First-principles data

PBE gives intermetallic YScNi (P-62m, No. 189) a net magnetic moment μ of 0.00 Bohr magnetons per atom.
r2SCAN+rVV10 predicts that BiScGeTe4 (Cm) has a formation energy of -0.60 eV per atom.
r2SCAN predicts that beta-TaON (P21/c) has a Debye average elastic wave velocity (v_m) of 3.99 km/s, a maximum sound velocity over all directions of 7.22 km/s, a minimum acoustic velocity v_min over all propagation directions of 2.92 km/s, a characteristic acoustic impedance of the polycrystalline material of 72.6 MRayl and a Cahill's glass limit of the phonon thermal conductivity at 300 K of 1.29 W/m·K.
PBE gives the (211) face of rhenium boride Re2B (I4/mcm, No. 140) a work function Φ of 4.97 eV.
drift-diffusion with capture rates from HSE06-corrected PBE levels and PBE couplings predicts that Te in 3 µm of silicon, doped to 1.2e15 cm⁻³ has a log10 of the dark current density of -18.8 A/cm².
PBE predicts that the tin niobium sulfide SnNbS2 (P6_3/mmc, No. 194) has a formation energy of -0.90 eV per atom.
PBE gives intermetallic AcRh (Cmcm, No. 63) a mass density of 10.44 g/cm³, a ΔE vs. competing phases of -52 meV per atom, a cohesive energy of the solid of 5.35 eV per atom and a density of states at the Fermi level of 0.44 per eV per atom.
r2SCAN predicts that the lithium magnesium hydride LiMgH3 (R3c, No. 161) has a calculated direct band gap of 4.98 eV.
r2SCAN predicts that the (111) face of palladium phosphide Pd6P (P4/mmm, No. 123) has a γ_surf of 1.49 J m-2.
r2SCAN predicts that the zirconium niobium telluride Zr4NbTe4 (I4/m, No. 87) has a V/N of 24.9 Å³/atom.
r2SCAN+rVV10 gives the thallium bismuth oxide TlBiO2 (I-4m2, No. 119) a mass density of 9.15 g/cm³, a ΔE vs. competing phases of 76 meV per atom and a cohesive energy of the solid of 3.68 eV per atom.
r2SCAN+rVV10 gives the (101) face of barium tin oxide Ba3SnO (Imma, No. 74) a γ_surf of 0.75 J m-2.